Computed values

Compound; System; Method; Distance between Mo and its nearest neighbor O in the +1 charge state [Å]; Displacement of Mo from the lattice site in charge state +1 [Å]; Distance between Mo and its nearest neighbor O in the 0 charge state [Å]; Displacement of Mo from the lattice site in charge state 0 [Å]; Distance between Mo and its nearest neighbor O in the -1 charge state [Å]; Displacement of Mo from the lattice site in charge state -1 [Å]
Al2MgO4 spinel; Mo_Mg; HSE06; 1.98; 0.01; 2.02; 0.20; 2.07; 0.18